## monoclinic SrMg4O5 [C2/m], (001)-plane biaxial strain: +3%
rigid-ion Morse (force field) results
E(ε) − E(0): 11.40 meV per atom
⟨σ∥⟩ (tension positive): 5.130 GPa

## tetragonal ErCoC [P42/mmc], [100] axis strained uniaxially by -0.8%
MACE-MPA-0 (machine-learned potential) results
E(ε) − E(0): 0.987 meV per atom
uniaxial normal stress (compression negative): -2.738 GPa

## chalcopyrite cadmium tin arsenide [I-42d], (001)-plane biaxial strain: +3%
sX-LDA results
E(ε) − E(0): 10.93 meV per atom
⟨σ∥⟩ (tension positive): 2.004 GPa

## Pb4MgS3Se2 [I4mm], +3% shear strain between [100] and [001]
SevenNet-0 (machine-learned potential) results
E(ε) − E(0): 0.487 meV per atom
shearing stress: 0.229 GPa

## monoclinic Fe7Ni3 [C2/m], +2% [001] uniaxial strain, lateral dimensions fixed
EAM (force field) results
E(ε) − E(0): 4.637 meV per atom
uniaxial normal stress (compression negative): 6.223 GPa

## monoclinic Ti4Co2AgIn4 [P2/m], (001) biaxial strain, ε∥ = +2.4%, ε⊥ = 0
SevenNet-l3i5 (machine-learned potential) results
E(ε) − E(0): 11.64 meV per atom
⟨σ∥⟩ (tension positive): 4.023 GPa

## orthorhombic Fe5Pt4Ni [Pmmm], (001)-plane biaxial strain: +2.4%
EAM (force field) results
E(ε) − E(0): 12.10 meV per atom
⟨σ∥⟩ (tension positive): 6.494 GPa

## La2Sn2O7 [Fd-3m], +2.25% shear strain between [001] and [110]
PET-OMat-S+D3(BJ) (machine-learned potential) results
E(ε) − E(0): 1.847 meV per atom
shearing stress: 1.868 GPa

## orthorhombic Rb2MnBr4 [Fmmm], [001] axis strained uniaxially by -1%
SevenNet-l3i5 (machine-learned potential) results
E(ε) − E(0): 0.291 meV per atom
uniaxial normal stress (compression negative): -0.264 GPa

## rhombohedral CsRb4CuSb2 [R-3m], shear strain of +2.25% between the [0001] and [1-100] directions
PBEsol results
E(ε) − E(0): 0.126 meV per atom
shearing stress: 0.047 GPa

## KTaO3 [Pm-3m], +2% biaxial strain in the (110) plane
r2SCAN results
E(ε) − E(0): 12.37 meV per atom
⟨σ∥⟩ (tension positive): 7.811 GPa

## gamma-indium monoselenide [R3m], (10-10)-plane biaxial strain: -1.2%
r2SCAN+D3(BJ) results
E(ε) − E(0): 1.529 meV per atom
⟨σ∥⟩ (tension positive): -0.682 GPa

## rhombohedral graphite (carbon), [1-100] axis strained uniaxially by +1.2%
SCAN+rVV10 results
E(ε) − E(0): 4.107 meV per atom
uniaxial normal stress (compression negative): 12.61 GPa

## Sr2Ca2MgCdP4 [Cm], +2% uniaxial strain along [100], other dimensions held
r2SCAN results
E(ε) − E(0): 2.694 meV per atom
uniaxial normal stress (compression negative): 1.813 GPa

## ordered GeS1.5Te0.5, 2D slab, biaxially strained in plane by -0.8%
r2SCAN results
remark: doubtful
E(ε) − E(0): 1.882 meV per atom

## ScGeBiTe4, 2D slab, biaxially strained in plane by +0.75%
MACE-MPA-0 (machine-learned potential) results
E(ε) − E(0): 0.669 meV per atom
average in-plane stress (tensile positive): 0.622 N/m